formula & system & theory & remark & reaction threshold energy from thermochemistry at 0 K [eV] \\
\hline
gas-phase dissociative electron attachment e⁻ + IrCp(vtms)(CO) → Ir(vtms)(CO)⁻ + Cp & vtms: vinyltrimethylsilane & r2SCAN-D4//ωB97X-D3(BJ) & not checked against measurements & 1.96 \\
gas-phase dissociative ionization e⁻ + WCl4(OiPr)2 → WCl3(OiPr)2 + Cl⁺ + 2 e⁻ & - & B2GP-PLYP-D3(BJ)//ωB97X-D3(BJ) & not checked against measurements & 15.71 \\
gas-phase dissociative ionization e⁻ + CoCp(CO)(thf) → CoCp(CO)⁺ + THF + 2 e⁻ & thf: tetrahydrofuran & ωB97M-V//ωB97X-D3(BJ) & not checked against measurements; a ground state's spin is unsure & 7.69 \\
the gas-phase dissociative ionization e⁻ + TeH(hmds) → TeH⁺ + hmds + 2 e⁻ & hmds: bis(trimethylsilyl)amido & r2SCAN-D4//ωB97X-D3(BJ) & not checked against measurements & 11.11 \\
the gas-phase ion-pair formation e⁻ + NiCl2(tmeda) → NiCl(tmeda)⁺ + Cl⁻ + e⁻ & tmeda: tetramethylethylenediamine & PBE0-D3(BJ)//ωB97X-D3(BJ) & not checked against measurements & 6.11 \\
Mn(NH$_{2}$)(CO)$_{2}$⁺ + CO + 2e⁻ channel in electron ionization of gas-phase Mn(NH$_{2}$)(CO)$_{3}$ & - & B2GP-PLYP-D3(BJ)//ωB97X-D3(BJ) & not checked against measurements & 8.44 \\
the gas-phase dissociative ionization e⁻ + Fe(dmbd)(CO)3 → Fe(CO)3 + dmbd⁺ + 2 e⁻ & dmbd: 2,3-dimethylbutadiene & r2SCAN-D4//ωB97X-D3(BJ) & not checked against measurements; the double hybrid and the other functionals disagree & 10.93 \\
gas-phase ion-pair formation e⁻ + PdH(hfac) → PdH⁺ + hfac⁻ + e⁻ & hfac: hexafluoroacetylacetonato & ωB97M-V//ωB97X-D3(BJ) & not checked against measurements & 7.25 \\